Simulation summary

Q: What does DFT-HSE06 give for Ir4Ga4AlB in C2/m?
A: The density of electronic states g(E) within roughly 0.2 eV on either side of the Fermi level is 0.232 states/eV per atom.

Q: What does MS2 give for Ir3Ru3W2 in P-6m2, hexagonal?
A: The density of electronic states g(E) within roughly 0.2 eV on either side of the Fermi level is 0.429 states/eV per atom.

Q: What does rev-vdW-DF2 give for RuTa2 in P-3m1, trigonal?
A: The density of electronic states g(E) within roughly 0.2 eV on either side of the Fermi level is 0.403 states/eV per atom.

Task: estimate the DFT-HSE06 result for ZnPtSc in Cmcm, orthorhombic.
Answer: density of electronic states g(E) within roughly 0.2 eV on either side of the Fermi level 0.392 states/eV per atom

Task: estimate the WC result for NbTaCo in Imma.
Answer: density of electronic states g(E) within roughly 0.2 eV on either side of the Fermi level 1.268 states/eV per atom

Q: What does AM05 give for ordered AuGa0.25Al0.75 in P4/mmm, tetragonal?
A: The density of electronic states g(E) within roughly 0.2 eV on either side of the Fermi level is 0.353 states/eV per atom.

Task: estimate the PBEsol+D3(BJ) result for PbSn2Si in P-6m2, hexagonal.
Answer: density of electronic states g(E) within roughly 0.2 eV on either side of the Fermi level 0.211 states/eV per atom

Task: estimate the DFT-PBEsol result for ordered ZrIn0.5Al0.5 in P4/mmm, tetragonal (-1% (100) biaxial strain).
Answer: density of electronic states g(E) within roughly 0.2 eV on either side of the Fermi level 0.689 states/eV per atom, Fermi velocity averaged over the Fermi surface 3.972 10⁵ m/s, total energy per atom referenced to zero strain 2.245 meV/atom and direction-averaged in-plane stress σip (positive for tension) -1.919 GPa